First-principles data

the gas-phase protolysis Pt(CH3)Cp(OH)2 + H2O → PtCp(OH)3 + CH4 by transition-state theory with Eckart tunneling on ωB97M-V//ωB97X-D3(BJ) (remark: this method missed its lab check on rates) -> log10 of the rate constant in cm³ molecule⁻¹ s⁻¹ (100 °C, high-pressure limit) -41.9, log10 of the rate constant in cm³ molecule⁻¹ s⁻¹ (200 °C, high-pressure limit) -36.1, log10 of the rate constant in cm³ molecule⁻¹ s⁻¹ (300 °C, high-pressure limit) -32.3, log10 of the rate constant in cm³ molecule⁻¹ s⁻¹ (400 °C, high-pressure limit) -29.5